Computed values

Within DFT-r2SCAN, Hf0.52La0.25Si0.23O1.875 glass (remark: a learned potential made the glass) is found to have a zero-frequency dielectric constant of 16.3.
AlZrHfOxNy glass (Al:Zr:Hf = 65:27:8, O:N = 50:50) was studied in DFT-r2SCAN (remark: a learned potential made the glass), where its zero-frequency dielectric constant equals 15.3.
SiBOxNy glass (Si:B = 78:22, O:N = 55:45) was studied in DFT-r2SCAN (remark: a learned potential made the glass), where its zero-frequency dielectric constant equals 5.60.
In0.6Si0.3Zn0.1O1.6 glass was studied in DFT-r2SCAN (remark: a learned potential made the glass), where its zero-frequency dielectric constant equals 12.2.